Crystal, Space group, Functional, Superconducting critical temperature from the anisotropic Eliashberg equations with spin-orbit interaction [K]
LiBi, P4/mmm, "anisotropic Eliashberg theory in PBEsol, with spin-orbit coupling", 1.4